{"formula": "LiB6C", "sg": "Amm2", "xc": "r²SCAN", "shear modulus [GPa]": 194, "Young's modulus [GPa]": 441}
{"formula": "La5RuTe4(001) surface", "sg": "I4/m", "xc": "RPBE", "adsorption energy of H by RPBE [eV]": -0.77}
{"formula": "Mg5CdO6", "sg": "C2/m", "xc": "r²SCAN+rVV10", "density-of-states mass of the electrons [mₑ]": 0.34, "density-of-states mass of the holes [mₑ]": 1.72, "electrons' least distance to the next band, among the states near their edge [eV]": 3.51, "electron mass in the lightest direction [mₑ]": 0.35, "electron mass in the heaviest direction [mₑ]": 0.35, "distance from the electrons' edge to the other spin's [eV]": 0.00}
{"formula": "Y2CuAg", "sg": "P4/mmm", "xc": "r²SCAN", "magnetic moment [μB per atom]": 0.00}
{"formula": "Mo2Si", "sg": "I4/mcm", "xc": "GGA-PBEsol", "formation energy [eV per atom]": -0.36}
{"formula": "Th2ScGa2(100) surface", "sg": "P4/mbm", "xc": "r²SCAN", "work function [eV]": 3.53}
{"formula": "KAg2AsSe4", "sg": "I222", "xc": "HSE", "calculated band gap [eV]": 0.47}
{"formula": "pyrochlore lanthanum hafnium oxide", "sg": "Fd-3m", "case": "interstitial cobalt atom", "xc": "the study of a defect (r²SCAN, against HSE06's band edges)", "defect's formation energy in mid-gap, under the growth that favours it [eV]": 2.41, "interstitial's formation energy in mid-gap, from its element [eV]": 2.41}
{"formula": "Ca2Mg2Al15", "sg": "R-3m", "xc": "r²SCAN", "formation energy [eV per atom]": -0.10}
{"formula": "CsSrI3 (cesium strontium iodide)", "sg": "Cmcm", "xc": "r²SCAN+U ΔSCF, scaled to measurement", "estimated energy of Ce³⁺'s lowest 4f-5d absorption [eV]": 3.19}
{"formula": "SrZrTeO6", "sg": "P312", "xc": "r²SCAN+rVV10", "formation energy [eV per atom]": -2.58}
{"formula": "KErW2O8 (potassium erbium double tungstate)", "sg": "C2/c", "xc": "HSE", "remark": "4f levels left out", "calculated band gap [eV]": 5.06}